First-principles data

crystal, space group, theory, result
FrAt2, C2/m, r²SCAN+rVV10 shifted to the HSE06 gap, refractive index extrapolated to infinite wavelength 2.84; ε∞ 8.07; long-wavelength Δn 2.418; birefringence Δn at 589 nm 0.497; direct absorption onset at α = 1 μm⁻¹ 1.43 eV; calculated absorption threshold measured from the band-gap energy 0.07 eV
PbPu(HF2)2F4, C2/m, r²SCAN shifted to the HSE06 gap, direct absorption onset at α = 1 μm⁻¹ 3.93 eV; calculated absorption threshold measured from the band-gap energy 0.66 eV; direct absorption onset at α = 10 μm⁻¹ 6.00 eV; α_direct at λ = 589 nm 0.00 per μm; maximum theoretical PV efficiency for a 0.5-micrometer-thick absorber (direct absorption only) 0.5 %
C20H6F8N6O6, P-1, r²SCAN+rVV10, K/G 2.18; longitudinal wave speed cL 3.33 km/s; transverse acoustic velocity 1.78 km/s; average sound velocity 1.99 km/s; TD 269 K; κ_min 0.80 W/(m K)
Ca₂MgPd₃As₄, "P4̄m2, tetragonal", DFT-r2SCAN, N(EF) 0.41 per eV per atom
Ca₂MgScS₄, "P2/m, monoclinic", DFT-r2SCAN, 400–700 nm absorption cross section per volume of a sphere in water in the small-particle limit 4.3 μm²/μm³; 700–1350 nm absorption cross section per volume of a sphere in water in the small-particle limit 21 μm²/μm³
Ni₆Co₃S₈, "Imm2, orthorhombic", DFT-r2SCAN, formation energy per atom -0.5 eV/atom
FeRhSe₄, "P2₁/c, monoclinic", DFT-r2SCAN, avg. Bader vol. (Fe) 11.3 Å³; avg. Bader vol. (Rh) 15.7 Å³; avg. Bader vol. (Se) 20.9 Å³
SnVBr₄, "P2/m, monoclinic", DFT-HSE06, highest V on-site moment magnitude within atom-centered spheres 2.62 μ_B
Tl₄CePu₃S₈, "R3̄m, rhombohedral", r²SCAN+rVV10, VB1–VB2 splitting in the spin channel of the VBM 0.45 eV; absolute VBM↑–VBM↓ separation 1.20 eV
Ag₈Zn₃In₂, "P2/m, monoclinic", DFT-r2SCAN, shortest Ag–Zn distance 2.67 Å; shortest Ag–In distance 2.87 Å
ordered Cu₃Ga₀.₂₅Al₀.₇₅, "P4/mmm, tetragonal", DFT-r2SCAN, shear modulus μ 48.6 GPa; Young's modulus E 132 GPa; Poisson's ratio ν 0.35; volumetric mass density 7.84 g cm⁻³; inverse volume compressibility 151 GPa; A^U 4.7
ScPt₂Cu, "I4/mmm, tetragonal", DFT-r2SCAN, scandium 3d occupation number per atom 1.9; DOS-weighted average of E − EF over occupied Sc 3d states -3.03 eV; platinum 5d occupation number per atom 9.0; DOS-weighted average of E − EF over occupied Pt 5d states -3.37 eV; copper 3d occupation number per atom 9.7; DOS-weighted average of E − EF over occupied Cu 3d states -2.59 eV
Ca₂La₃Sn₃, "P6₃/mcm, hexagonal", DFT-r2SCAN, tin 5p occupation number per atom 3.5; DOS-weighted average of E − EF over occupied Sn 5p states -1.45 eV
ZnSc₅S₈, "F4̄3m, cubic", DFT-r2SCAN, perceptual lightness L* 51; a* 1; b* (CIELAB color) -11; metric chroma C*ab 11
RuPtAl2, P4/mmm, DFT-r2SCAN, shortest Ru–Al distance 2.56 Å; shortest Pt–Al distance 2.66 Å
Ca₂PtGe₂, "P4/mbm, tetragonal", DFT-r2SCAN, optical reflectivity R at 450 nm 44 %; optical reflectivity R at 550 nm 43 %; optical reflectivity R at 633 nm 41 %; optical reflectivity R at 650 nm 42 %
Ba₂Pd₆SiAs, "R3̄m, rhombohedral", DFT-r2SCAN, arsenic 4s occupation number per atom 1.5; DOS-weighted average of E − EF over occupied As 4s states -12.16 eV; arsenic 4p occupation number per atom 3.9; DOS-weighted average of E − EF over occupied As 4p states -3.98 eV
Nd₃BiO₄Cl₄, "Pmm2, orthorhombic", DFT-r2SCAN, shortest Bi–O distance 2.23 Å; shortest Nd–O distance 2.34 Å; shortest Nd–Cl distance 3.07 Å
NbWSe₄, "P6̄m2, hexagonal", r²SCAN+rVV10, zz component of the Nb electric-field-gradient tensor in its principal axis system -7.57 ×10²¹ V/m²; quadrupole asymmetry parameter for niobium 0.03; Nb NQCC (absolute value) 58.5 MHz; highest nuclear quadrupole resonance frequency of niobium 9.76 MHz; zz component of the W electric-field-gradient tensor in its principal axis system -19.2 ×10²¹ V/m²; quadrupole asymmetry parameter for tungsten 0.00
hafnium trichloride (HfCl₃), "P6₃/mcm, hexagonal", r²SCAN+rVV10, shortest Hf–Cl distance 2.52 Å
LaSeS, "I4/mmm, tetragonal", DFT-r2SCAN, zz component of the La electric-field-gradient tensor in its principal axis system -2.01 ×10²¹ V/m²; quadrupole asymmetry parameter for lanthanum 0.00; La NQCC (absolute value) 10.0 MHz; highest nuclear quadrupole resonance frequency of lanthanum 2.14 MHz; zz component of the Se electric-field-gradient tensor in its principal axis system -23.6 ×10²¹ V/m²; quadrupole asymmetry parameter for selenium 0.33
Cs₂InPu₃O₁₂, "C2/m, monoclinic", r²SCAN+U, calculated minimum vertical gap between the valence and conduction bands 1.24 eV; calculated energy gap including spin-orbit interaction 0.88 eV
Ca₂PbSnS₄, "P2/m, monoclinic", r²SCAN shifted to the HSE06 gap, index of refraction for a-polarized light (589 nm) 2.96; index of refraction along b at a wavelength of 589 nm 2.96; index of refraction at 589 nm for light polarized perpendicular to the ab-plane 3.02
La₅Al₂Ge₂, "Cmce, orthorhombic", DFT-r2SCAN, N(EF) 0.51 per eV per atom